First-principles data

formula; symmetry; system; functional; remark; magnetic moment per atom [Bohr magnetons per atom]; experimental value
Br12 Os1 S2; No. 12; at 1 gigapascals; HSE06 hybrid DFT; -; 0.1; -
Ni5 Pd4; No. 87; -; r2SCAN meta-GGA; -; 0.6; -
Na2FeGeS4; C2; spins 120° spiral; DFT (PBEsol); -; 0.0; -
Cr1 Ni4 Se8; No. 216; -; r2SCAN meta-GGA; not the ground state; 0.5; -
Co1 W1; No. 221; -; MGGAC; not the ground state; 1.2; -
Al1 Co4 Mn3; No. 69; -; DFT (PBEsol); -; 1.5; -
B2 Ni3 Sm1; No. 191; -; WC; -; 1.0; -
Se3 Sn1 Te3 V2; No. 156; -; r2SCAN+D3(BJ); -; 0.3; -
K1 O3 Ru1; No. 14; -; r2SCAN meta-GGA; -; 0.2; -
Na₂IrF₆ (sodium hexafluoroiridate(IV)); No. 162; at 5 gigapascals; DFT-LDA; doubtful: it relaxed to a cell whose proportions differ from the given one's by over 8%; 0.1; -
β-NiMn; -; (001)-plane biaxial strain: +1%; HSE06 hybrid DFT; -; 2.5; -
rhombohedral lanthanum ferrite; -; uniaxial strain ε = +2% along [112̄0]; DFT (PBEsol); doubtful: the cells may differ in a second way, such as a distortion that only some of them made, so their differences needn't come from the stated change; 0.6; unstrained LaFeO3 (orthorhombic perovskite, Pnma): saturation moment per atom = 0.0088 μB (single crystal, in a saturating field, weak ferromagnetic moment of canted antiferromagnet)